Calculated properties

compound & space group & system & functional & remark & isotropic ¹⁷O HFCC [MHz] & ¹⁷O anisotropic hfi parameter (A∥ − a)/2 [MHz] & nuclear quadrupole coupling constant of ¹⁷O [MHz] & asymmetry of the EFG tensor & net unpaired spin inside the atomic Voronoi polyhedron [electrons] & integrated s spin density inside the atomic PAW sphere [electrons] \\
\hline
hafnium oxide & #29 & pair made of Sc at the Hf position and Si at the Hf position, charge -2, spin 1/2, about C1 symmetry, nucleus: O with 3 Hf at 2.08 to 2.14 Å, 2.65 Å from the atom with the most spin & HSE & the electron may be partly the host's own & -45.8 & -4.64 & -1.34 & 0.74 & 0.050 & 0.005 \\